Calculated properties

N on O's site in amorphous In-Ga-Zn oxide (In:Ga:Zn = 4:2:3) (at an O site originally bonded to Ga at 1.80 Å, Zn at 1.89 Å, In at 2.14 Å) was studied in HSE (remark: a learned potential made the glass; not checked against measurements, and a related check on crystals missed; one site in one model), where its ΔE$_{rxn}$ of O vacancy filling (½N$_{2}$ reference, charge 0 → -1, E$_{F}$ = E$_{C}$, negative when favored) equals 0.37 eV and its ΔE$_{rxn}$ of O vacancy filling (½N$_{2}$ reference, charge +2 → -1, E$_{F}$ = E$_{C}$, negative when favored) equals 0.25 eV.

substitutional F at the O site in a-InGaZnO with In:Ga:Zn = 5:1:3 (on a host O site, original nearest neighbours Zn (1.90 Å), Zn (2.10 Å), In (2.11 Å) and In (2.15 Å)) was studied in HSE (remark: a learned potential made the glass; not checked against measurements; one site in one model), where its ΔE$_{rxn}$ of O vacancy filling (½F$_{2}$ reference, charge 0 → +1, E$_{F}$ = E$_{C}$, negative when favored) equals -4.36 eV and its ΔE$_{rxn}$ of O vacancy filling (½F$_{2}$ reference, charge +2 → +1, E$_{F}$ = E$_{C}$, negative when favored) equals -4.45 eV.

the F_O defect in melt-quenched amorphous InGaZnO$_{4}$ (quench rate: 3 K/ps) (O site with Ga–O = 1.85 Å and Zn–O = 2.03, 2.07, 2.09 Å before defect formation) was studied in HSE (remark: a learned potential made the glass; not checked against measurements; one site in one model), where its ΔE$_{rxn}$ of O vacancy filling (½F$_{2}$ reference, charge 0 → +1, E$_{F}$ = E$_{C}$, negative when favored) equals -4.73 eV and its ΔE$_{rxn}$ of O vacancy filling (½F$_{2}$ reference, charge +2 → +1, E$_{F}$ = E$_{C}$, negative when favored) equals -4.35 eV.

substitutional F at the O site in a-InGaZnO with In:Ga:Zn = 2:3:1 (on the oxygen site formerly bound to gallium at 1.91 Å, zinc at 1.95 and 1.98 Å and indium at 2.20 Å) was studied in HSE (remark: a learned potential made the glass; not checked against measurements; one site in one model; a lower form of another sort isn't counted), where its ΔE$_{rxn}$ of O vacancy filling (½F$_{2}$ reference, charge 0 → +1, E$_{F}$ = E$_{C}$, negative when favored) equals -3.34 eV and its ΔE$_{rxn}$ of O vacancy filling (½F$_{2}$ reference, charge +2 → +1, E$_{F}$ = E$_{C}$, negative when favored) equals -4.31 eV.